θ-CuAl2 asymmetric 31° (-5 -3 4)/(-3 2 1) GB with interstitial C, rank 13 among 95 sites, lowest MLIP energy first, solute density 0.91 nm⁻² / r2SCAN meta-GGA / shortest C-Al distance 2.00 Å / Voronoi volume of the C solute 9.4 Å³